Simulation summary

GGA-PBEsol gives the point defect La_Ta in tetragonal TaMoN (P4/nmm) (x_La = 12.5%) a density of states within about 0.4 eV of the Fermi level of 0.297 states/eV per atom.

r2SCAN meta-GGA predicts that orthorhombic Ni5AuInCo (Immm) has a density of states within about 0.4 eV of the Fermi level of 0.855 states/eV per atom, a spin polarisation near the Fermi level of -62.43 %, a largest spin moment on one atom of 2.196 μB and an energy of mixing from Ni5AuIn2 and Ni5AuCo2 in the I4/mmm structure of 43.44 meV/atom.